Simulation summary

| Formula | Space group | Method | CIE L* | CIE 1976 a* coordinate | b* coordinate in CIELAB colour space | C* |
|---|---|---|---|---|---|---|
| LaPd2Cu | R-3m, #166 | r²SCAN | 77 | 1 | 6 | 6 |
| Au5ZnIn | Cmcm | r²SCAN | 88 | 0.00 | 4 | 4 |
| La3Au2As4 | C2/m, #12 | r2SCAN+rVV10 | 72 | 1 | -1 | 1 |
| BaAu6Ga | R-3m, #166 | r²SCAN | 83 | 0.00 | 5 | 5 |
| MnFe2Rh3 | P4/mmm, #123 | r²SCAN | 82 | -2 | 2 | 3 |
| YRhCuGe2 | I-4m2, #119 | r²SCAN | 70 | 2 | 3 | 4 |
| Pt5AgZn6 | Cmmm, #65 | r²SCAN | 80 | 1 | 9 | 9 |
| CuSn | Cmcm, #63 | r²SCAN | 88 | 0.00 | 2 | 2 |
| V5Re4 | I4/mmm | r²SCAN | 78 | 1 | -2 | 3 |
| RuIrZnSn | F-43m, #216 | r²SCAN | 74 | -5 | 6 | 8 |
| SrRh2P4 | I4/mmm | r²SCAN | 71 | -3 | 4 | 5 |
| Pd3In2S2 | R-3m | r²SCAN | 71 | -1 | 5 | 5 |
| PtHg4 | Im-3m, #229 | r²SCAN | 83 | -3 | 11 | 12 |
| Mg2PtZn6 | C2/m | r²SCAN | 86 | 0.00 | 1 | 1 |
| Ca3Au | Cmcm, #63 | r²SCAN | 87 | -2 | 5 | 6 |
| Y3Mg2Rh3Zn | Amm2, #38 | r²SCAN | 79 | -1 | -2 | 2 |
| Zr3NiPd2Zn3 | P-62m, #189 | r²SCAN | 81 | 0.00 | 3 | 3 |
| La2IrTe | R-3m, #166 | r2SCAN+rVV10 | 69 | 3 | -7 | 8 |
| La2AuZn | Pmma, #51 | r²SCAN | 84 | -8 | 5 | 9 |
| CaNi3Ga2 | P6/mmm, #191 | r²SCAN | 80 | 2 | 19 | 20 |
| Pd15PtZn4 | P4/mmm, #123 | r²SCAN | 84 | 1 | 3 | 3 |
| RhPtCuSn | F-43m, #216 | r²SCAN | 75 | 2 | 9 | 9 |
| Y4AsTe3 | I4/mmm, #139 | r2SCAN+rVV10 | 45 | 4 | -14 | 15 |
| Au3Sn2Bi | P21/m, #11 | r²SCAN | 92 | 0.00 | 0.00 | 1 |